Calculated properties

greenockite (CdS), +2.4% biaxial strain parallel to (0001)
functional: DFT (LDA)
strain energy: 8.499 meV per atom
mean biaxial stress (tension positive): 2.403 GPa

Nb4CP3 (No. 47), under an applied pressure of 10 GPa
functional: PW91
electronic DOS in a window of about ±0.2 eV centered on the Fermi energy: 0.539 states/eV per atom

rock-salt TiN, under an applied pressure of 6 GPa
functional: DFT (LDA)
remark: without LO-TO splitting
maximum zone-center phonon frequency (no LO-TO splitting): 574 cm⁻¹

SnBr2 (No. 62)
functional: vdW-DF-C09
atomic volume: 29.4 Å³/atom